DFT results

Formula, Symmetry, Case, Method, Remark, Formation energy E_f [eV]
ZrSSe, P-6m2, "neutral S vacancy, supercell size: 24 atoms, reference: pure elements", optB88-vdW, doubtful: it includes the strain energy of another functional's geometry, 2.33
ordered Hf0.2Zr0.8N, I4/m, "neutral N vacancy (next to 1 Hf and 5 Zr), supercell size: 30 atoms, reference: pure elements", MACE-MPA-0 (machine-learned potential), -, 3.06
L12 PdAu3, Pm-3m, "neutral interstitial B atom, supercell size: 32 atoms, chemical potential limit: Au-rich", PBEsol, -, 0.34
HfZrNb2O8, P422, "neutral Hf on the Nb site, supercell size: 24 atoms, reference: pure elements", MACE-MPA-0 (machine-learned potential), -, -3.95
ordered Ge0.25Si0.75, C2, "neutral interstitial F atom, supercell size: 24 atoms, chemical potential limit: Si-rich", MS2, doubtful: it includes the strain energy of another functional's geometry, -1.81
1T-TiSe2, P-3m1, "neutral Se vacancy, 27-atom cell, Ti-rich", LDA, -, 0.54
C15 SrIr2, -, "neutral Ir vacancy, supercell size: 24 atoms, chemical potential limit: Sr-rich", LDA, doubtful: it includes the strain energy of another functional's geometry, 1.31
AlCu, P4/mmm, "neutral Al vacancy, +1.5% biaxial (001) strain, 32-atom supercell, Cu-rich conditions", PBE, doubtful: it includes the strain energy of another functional's geometry, -0.13
ordered Si0.5Ge0.25Sn0.25, Pmm2, "neutral Si on the Ge site, supercell size: 32 atoms, reference: pure elements", PET-OMat-S (machine-learned potential), -, 0.09
Na2TaNbO6, R3, "neutral O vacancy (site 2 of 2), supercell size: 40 atoms, reference: pure elements", r²SCAN, doubtful: it includes the strain energy of another functional's geometry, 6.29
NbSi2C3, P3m1, "neutral Si vacancy (site 2 of 2), supercell size: 24 atoms, reference: pure elements", SCAN, doubtful: it includes the strain energy of another functional's geometry, 5.02
Ga4Al3As7, Cm, "neutral Al vacancy (site 1 of 3), supercell size: 28 atoms, reference: pure elements", PBE+D3(BJ), doubtful: it includes the strain energy of another functional's geometry, 3.40
Zr4MoC5, R-3m, "neutral Zr vacancy (site 1 of 2), supercell size: 30 atoms, reference: pure elements", PBE, -, 7.24
YSi2TaO8, I-4m2, "neutral Si vacancy (site 2 of 2), supercell size: 36 atoms, reference: pure elements", SevenNet-l3i5 (machine-learned potential), -, 11.39
ordered RuGe0.25Si0.75, R3, "neutral Ge vacancy, supercell size: 32 atoms, reference: pure elements", PBEsol, -, 2.54
Ti3C2Si, P63/mmc, "neutral C-on-Si antisite, 48-atom cell, from the pure elements", PBEsol, -, 3.13